With r²SCAN on r²SCAN+rVV10 geometries, we obtain for an O atom (in C4H10AlO4; bonded to C and O; accepting an H bond from O) of the adsorbed product of the step O-AlMe(OiPr)* + O3 → O-Al(OiPr)(OOOMe)* (earlier: AlMe2(OiPr) monomer binds at O-H and loses Me as CH4) on α-cristobalite SiO2(101) with 4.9 single silanols per nm² (coverage 0.61 per nm²) (remark: the product may have lower forms; less sure, as electrons probably drifted into a level that the hole pulls down) a q_Bader(O) with the core hole (hole charge included) of -0.41 e and a change in adsorbate Bader electron population from the ground state to the core-hole state (overestimates electron transfer) of 0.12.